Calculated properties

crystal	space group	case	theory	result
rock-salt SnAs	-	-	DFT-r2SCAN	incompressibility 73 GPa
Al2NiTa	I-4m2	uniaxially strained by +3% along [110]	DFT (LDA)	unit-cell parameter a 3.803 angstrom; lattice parameter c 7.835 angstrom; density ρ 8.607 g/cm^3; nearest-neighbor distance averaged over all atoms 2.653 angstrom; distance from nickel to the closest atom in its first coordination shell 2.653 angstrom; first-shell Ni bond distance (max.) 2.730 angstrom
Al5CuMoTa	P4/mmm	-	DFT-PBEsol	elastic stiffness c33 273.9 GPa; elastic stiffness c44 105.0 GPa; Poisson's ratio from the Hill-averaged bulk and shear moduli 0.235; isotropic aggregate VP 6.420 km s⁻¹; vt (polycrystal) 3.779 km s⁻¹; elastic Debye temperature θD 506.5 K
SnGe	I-4m2	+3.6% uniaxial strain along [110], other dimensions held	GFN1-xTB (tight binding)	strain energy Es 11.94 meV per atom; uniaxial stress (tension positive) 5.160 GPa
H2S	P42nm	-	HSE06@PBE	calculated energy gap 5.75 eV
ZnZr2	I4/mmm	-	DFT-PBE	formation energy per atom -0.18 eV atom⁻¹
ZrSi2O6	C222	-	MACE-MPA-0+D3(BJ) (machine-learned potential)	atomic volume 17.3 A^3/atom
AuCuCoSn	P3m1	-	PET-OMat-S (machine-learned potential)	lowest optical phonon frequency at Γ (imaginary shown as negative) 98.10 cm^-1